Sc-Zr-Co compound ScZr₃Co₈ (R3m, no. 160) / vdW-DF3-opt1 / N(E) within ~0.4 eV of E_F: 1.256 states/eV per atom
Co-Cu-Al compound CoCu₆Al₇ (P2/m, no. 10), biaxially strained by -0.75% in the (001) plane / r2SCAN+rVV10 (remark: doubtful: the k-mesh, or the interpolation on it, may be too coarse) / N(E) within ~0.4 eV of E_F: 0.232 states/eV per atom
VMoSi (Pnma), on the lattice of HfMoSi / HLE17 / N(E) within ~0.4 eV of E_F: 1.016 states/eV per atom
lithium scandium palladium germanide (LiScPdGe) (P-43m, no. 215) / HSE / N(E) within ~0.4 eV of E_F: 0.350 states/eV per atom
Co₃AsO₈ (R-3m, no. 166), at a pressure of 20 GPa / r2SCAN-L (remark: doubtful: the average over energy may be far from the value at the Fermi level itself, and can even change the other way) / N(E) within ~0.4 eV of E_F: 0.559 states/eV per atom
indium tin sulfide (In₂SnS) (Cm, no. 8) / r²SCAN / N(E) within ~0.4 eV of E_F: 0.307 states/eV per atom / energy relative to the I-42d ordering: 101.4 meV/atom
Fe-Mn-Ni compound FeMn₃Ni₃ (P1, no. 1), with the lattice vectors of FeMn₃Pd₃ / r²SCAN / N(E) within ~0.4 eV of E_F: 0.910 states/eV per atom / maximum local spin moment: 3.899 Bohr magnetons
Nb-W-Cu-Al compound NbWCu₂Al₄ (C2, no. 5) / r²SCAN / N(E) within ~0.4 eV of E_F: 0.557 states/eV per atom
nickel silver sulfide (Ni₂AgS₄) (P2/m, no. 10), biaxially strained by -2.4% in the (001) plane / GGA-PBEsol / N(E) within ~0.4 eV of E_F: 0.431 states/eV per atom / energy difference ΔE with respect to the unstrained lattice: 6.808 meV/atom / half-trace of the in-plane stress tensor (compression negative): -2.654 GPa
Pb2TeSe (Ima2), on the lattice of In2TeSe / TM / N(E) within ~0.4 eV of E_F: 0.331 states/eV per atom
vanadium telluride (V₃Te) (I-42m, no. 121) / r2SCAN+D3(BJ)-ATM / N(E) within ~0.4 eV of E_F: 0.917 states/eV per atom
zirconium tungsten titanium carbide (Zr₂WTi₂C₅) (R-3m, no. 166), R-3m configuration, 0% heteroatomic pairs / r²SCAN / N(E) within ~0.4 eV of E_F: 0.223 states/eV per atom
Zr6FeCd5 (Immm) / DFT-LDA / N(E) within ~0.4 eV of E_F: 0.795 states/eV per atom
BaSb4O6 (P4/mmm) / r2SCAN+rVV10 / N(E) within ~0.4 eV of E_F: 0.125 states/eV per atom
Zr-Mn-Cu compound Zr₂MnCu (I4/mmm, no. 139) / GGA-PBEsol / N(E) within ~0.4 eV of E_F: 0.815 states/eV per atom / relative energy vs. the P4/mmm ordering with 33% heteroatomic pairs: 25.89 meV/atom
MgSnS2 (Pmmm) / r²SCAN / N(E) within ~0.4 eV of E_F: 0.052 states/eV per atom